First-principles data

Formula & Theory & Remark & Result \\
\hline
lone W adatom on the Mg-alloyed Ru(0001) surface, with Mg in 25% of top-layer sites & RPBE & not checked against measurements; the added element's arrangement is assumed & lowest-barrier direction's hop activation energy 2.421 eV; surface exchange barrier 2.803 eV \\
single Ta adatom on graphene with its in-plane lattice constant expanded by 3% in both directions & DFT (PBEsol) & the same calculation in r2SCAN+rVV10 missed its lab check on barriers; a closer site of lower spin may have been missed; assumes that the spin changes freely along the path & lowest-barrier direction's hop activation energy 0.899 eV \\